DFT results

When CsRuPt₃P₂ [Amm2] is calculated with DFT (r2SCAN), the average volume per atom is 20.6 Å³ per atom.

We ran r²SCAN+rVV10 on niobium monotelluride (NbTe) [Pmmn] and found that its average volume per atom is 23.2 Å³ per atom.